Simulation summary

thermal ALD of Al3Sc on Al/Sc-terminated Al3Sc(111) from Sc(Me-amd)Cp2, then Al(CH3)3, doses: 10 Pa for 2 s then 100 Pa for 10 s, with 5 s purges, Me-amd: N,N'-dimethylacetamidinate by a mean-field microkinetic model on rev-vdW-DF2 (worse than guessing on published processes) (remark: this model missed its lab check; the model has no sink for the precursor's carbon, so any that stays limits growth; no growth of Al3Sc, with solid C favoured; that may be false, as this functional puts deposition too far uphill; not yet steady) -> net Al GPC at 300 °C 0.00 atoms/nm², net Sc GPC at 300 °C 0.00 atoms/nm²